First-principles data

Pb2HfTiO6 (P4mm) was studied in GGA-PBE (remark: doubtful), where its ⟨d⟩ from the Hf site to its 5 NNs equals 2.039 Å. HfWO5 (Pm) was studied in GGA-PBEsol, where its ⟨d⟩ from the Hf site to its 5 NNs equals 2.040 Å.